R-type 2L-WSe$_{2}$ in a sliding-induced stacking transition from AbA BcB to AbA CaC (under a vertical pressure of 8 GPa, sites lettered from the bottom, anions in capitals) was studied in r²SCAN+rVV10 (remark: this method missed its lab check), where its width of a shear domain wall (Frenkel-Kontorova model) equals 2.18 nm.
Within LDA, an antiparallel bilayer of ZrSe2 sliding from AbC AcB to AbC BaC stacking (at +4% biaxial strain, sites lettered from the bottom, anions in capitals) (remark: the same calculation in r2SCAN+rVV10 missed its lab check) is found to have a width of a shear domain wall (Frenkel-Kontorova model) of 4.34 nm.
Within r²SCAN+rVV10, an antiparallel-stacked PtSe$_{2}$ bilayer (interlayer sliding, AbC AcB → AbC BaC) (under a vertical pressure of 4 GPa, sites lettered from the bottom, anions in capitals) (remark: this method missed its lab check) is found to have a width of a shear domain wall (Frenkel-Kontorova model) of 2.01 nm.
Within rev-vdW-DF2, a sliding vdW homobilayer of InSe (0° twist, initial stacking AbbA BccB, final stacking AbbA CaaC) (under a vertical pressure of 2 GPa, sites lettered from the bottom, anions in capitals) (remark: the same calculation in r2SCAN+rVV10 missed its lab check; sensitive to the choice of valence shells) is found to have a width of a shear domain wall (Frenkel-Kontorova model) of 2.27 nm.